{"compound": "CaYSe2", "space_group": "P4/mmm", "method": "MS2", "remark": "doubtful: it includes the strain energy of another functional's geometry", "formation enthalpy [eV per atom]": -2.00}
{"compound": "Pt3Ni7", "space_group": "C2/m", "method": "PET-OMat-S (machine-learned potential)", "formation enthalpy [eV per atom]": -0.08, "lab value": "Pt0.3Ni0.7 (alloy, Fm-3m): formation enthalpy -7.811 kJ/mol, or -0.08096 eV/atom (298 K, solid solution, from solid Pt and Ni)"}